Calculated properties

We ran DFT-r2SCAN on Li₁₆In₂S₇ (space group I4/mmm) and found that its mean atomic volume is 16 Å³/atom.

When Tl₃OBr (space group Pmma) is calculated with r2SCAN+rVV10, the mean atomic volume is 27 Å³/atom.

In the lab, LaP3O9 (amorphous) shows a density of 3.26 g/cm³ (melt-quenched glass). We ran DFT-r2SCAN on LaP₃O₉ (space group C2/c) and found that its mass density is 3.43 g/cm3, its signed distance to the hull of all other phases (positive above) is -7 meV/atom and its cohesive energy is 5.78 eV per atom.

We ran DFT-r2SCAN on ScWC2 (space group P63/m) and found that its mass density is 9.42 g/cm3, its cohesive energy is 7.28 eV per atom and its total DOS at the Fermi energy is 0.316 per eV per atom.

We ran Boltzmann equation in r2SCAN on Be₂PtSe₃ (space group P4̄m2) (temperature: 300) and found that its average κL at room temperature (BTE, r2SCAN) is 29.31 W/m·K.

We ran r2SCAN+rVV10 on NaHgAs (space group Cmcm) and found that its formation enthalpy is -0.3 eV per atom.

When Ba₂Ag₃Cd (space group Imm2) is calculated with DFT-PBEsol, the ratio of the resistivity along the least conductive direction to that along the most conductive is 1.50, the minimum eigenvalue of the electron-phonon resistivity tensor ρe-ph at room temperature is 29.65 uOhm cm, the ρ(300 K) for 8 nm × 8 nm wire is 41.1 uOhm cm, the Drude relaxation time at room temperature is 8.5 fs, the plasma frequency (PBEsol) is 4.07 eV and the phonon-limited electrical resistivity at 77 K from the Ziman formula is 8.00 uOhm cm.

We ran DFT-r2SCAN on Cs2LiIrH6 (space group Fm-3m) and found that its mean atomic volume is 16 Å³/atom.

When K₃AsO₄ (space group Pnma) is calculated with DFT-HSE06, the theoretical direct band gap is 5.40 eV.

We ran r2SCAN+rVV10 on PdZrSe2S2 (space group R-3m) (no spin) and found that its formation enthalpy is -1.0 eV per atom.

When Pr₂Rh₃Ge (space group R3̄m) is calculated with r2SCAN+rVV10, the mass density is 9.90 g/cm3, the signed distance to the hull of all other phases (positive above) is -1 meV/atom and the total DOS at the Fermi energy is 0.52 per eV per atom.

When LiMgPtCu (space group F-43m) is calculated with DFT-r2SCAN, the mass density is 8.60 g/cm3, the signed distance to the hull of all other phases (positive above) is 93 meV/atom, the cohesive energy is 3.63 eV per atom and the total DOS at the Fermi energy is 0.27 per eV per atom.